Computed values

When hcp Ir is calculated with r²SCAN, the ε_2 at 3 eV excluding the intraband (Drude) term is 23 and the ε_2 at 5 eV excluding the intraband (Drude) term is 7.6.
We ran r²SCAN on Ac2Pd2Au (space group Cmmm) and found that its ε_2 at 0.5 eV excluding the intraband (Drude) term is 55, its ε_2 at 0.75 eV excluding the intraband (Drude) term is 41, its ε_2 at 1 eV excluding the intraband (Drude) term is 25, its ε_2 at 1.25 eV excluding the intraband (Drude) term is 20, its ε_2 at 1.5 eV excluding the intraband (Drude) term is 18 and its ε_2 at 2 eV excluding the intraband (Drude) term is 12.
When tetragonal SrPt2Al2 (space group I4/mmm) is calculated with r²SCAN, the ε_2 at 0.5 eV excluding the intraband (Drude) term is 50, the ε_2 at 0.75 eV excluding the intraband (Drude) term is 39, the ε_2 at 1 eV excluding the intraband (Drude) term is 24, the ε_2 at 1.25 eV excluding the intraband (Drude) term is 30, the ε_2 at 1.5 eV excluding the intraband (Drude) term is 27 and the ε_2 at 2 eV excluding the intraband (Drude) term is 13.
When tetragonal YSc3Cu4 (space group P4/mmm) is calculated with r²SCAN, the ε_2 at 0.5 eV excluding the intraband (Drude) term is 78, the ε_2 at 0.75 eV excluding the intraband (Drude) term is 51, the ε_2 at 1 eV excluding the intraband (Drude) term is 17, the ε_2 at 1.25 eV excluding the intraband (Drude) term is 8.5, the ε_2 at 1.5 eV excluding the intraband (Drude) term is 6.6 and the ε_2 at 2 eV excluding the intraband (Drude) term is 8.1.
We ran r²SCAN on ZrPtIn5 (space group P4/mmm) and found that its ε_2 at 3 eV excluding the intraband (Drude) term is 18 and its ε_2 at 5 eV excluding the intraband (Drude) term is 6.7.
When monoclinic Ba2SnBiP (space group P21/m) is calculated with r2SCAN+rVV10, the ε_2 at 3 eV excluding the intraband (Drude) term is 12 and the ε_2 at 5 eV excluding the intraband (Drude) term is 7.3.
We ran r²SCAN on tetragonal MnAu6Ge (space group I4/mmm) and found that its ε_2 at 0.5 eV excluding the intraband (Drude) term is 74, its ε_2 at 0.75 eV excluding the intraband (Drude) term is 51, its ε_2 at 1 eV excluding the intraband (Drude) term is 44, its ε_2 at 1.25 eV excluding the intraband (Drude) term is 33, its ε_2 at 1.5 eV excluding the intraband (Drude) term is 22 and its ε_2 at 2 eV excluding the intraband (Drude) term is 15.
When monoclinic Y6Sb2Te3S (space group C2/m) is calculated with r2SCAN+rVV10, the ε_2 at 0.5 eV excluding the intraband (Drude) term is 44, the ε_2 at 0.75 eV excluding the intraband (Drude) term is 31, the ε_2 at 1 eV excluding the intraband (Drude) term is 18, the ε_2 at 1.25 eV excluding the intraband (Drude) term is 12, the ε_2 at 1.5 eV excluding the intraband (Drude) term is 6.8 and the ε_2 at 2 eV excluding the intraband (Drude) term is 5.4.